* dissociation of adsorbed N2H4 into adsorbed NH2NH and H on CH2CHCH2-precovered Rh(211) (2.8 CH2CHCH2 per nm²), periodic surface cell of 1.07 square nanometres: r2SCAN+rVV10//rev-vdW-DF2 (remark: not checked against measurements; the layer rearranges into a higher form than its reference, and a lower one may exist; the slab's lower magnetic state isn't used) ΔE_rxn (species adsorbed separately) -0.28 eV
* reaction Hf(Cp)* → Hf(cyclo[CCHCHCHCH])* + H* on Hf/N-terminated HfN(100): optB88-vdW//rev-vdW-DF2 (remark: this method puts whole depositions too far uphill) ΔE_rxn (species adsorbed separately) -0.17 eV
* step BF* + H* → HF* + B* on the (100) facet of Ir: rev-vdW-DF2 (remark: not checked against measurements) ΔE_rxn (species adsorbed separately) 1.68 eV
* the reaction SiCl3OH* → SiCl2OH* + Cl* on Mo/Si-terminated tetragonal MoSi2(110): r2SCAN+rVV10//rev-vdW-DF2 (remark: not checked against measurements) ΔE_rxn (species adsorbed separately) -0.39 eV